Q: What does PBE give for a neutral Ti vacancy (next to 3 C and 3 N) in Ti4C3N (R-3m) (32-atom cell)?
A: The N(E) within ~0.4 eV of E$_F$ is 0.219 states/eV per atom.

Task: estimate the r2SCAN result for a neutral Na vacancy defect (VNa) in Na$_4$Pd$_3$AuPb$_4$ (C222, orthorhombic) (supercell of 24 atoms).
Answer: N(E) within ~0.4 eV of E$_F$ 0.368 states/eV per atom